Within r²SCAN and HSE06, TlCu2O2 (Imma) is found to have a static εr of 13.4.
CB electrons in monoclinic Ba2GeP2 (P2_1/c, no. 14) was studied in HSE06 with spin–orbit coupling, where its Seebeck coefficient (1e+18 cm⁻³ doping, 900 K) equals -520 μV K⁻¹, its Seebeck coefficient (1e+19 cm⁻³ doping, 900 K) equals -451 μV K⁻¹, its Seebeck coefficient (1e+20 cm⁻³ doping, 900 K) equals -258 μV K⁻¹ and its Seebeck coefficient (1e+21 cm⁻³ doping, 900 K) equals -81 μV K⁻¹.
HfV2O6 (C2/m) was studied in r²SCAN+U, where its specific isochoric heat capacity cv at T = 298 K equals 0.436 J/g·K.
Within r2SCAN, hexagonal BaGeSi3O9 (P-6c2, no. 188) is found to have a slope of ω(P) for the highest-energy phonon of 7.3 cm-1/GPa, a γi of the highest-frequency mode of 0.86, a minimum of −∂ln ωi/∂ln V over modes with ωi ≥ 50 cm-1 of -2.5 and an incompressibility of 135 GPa.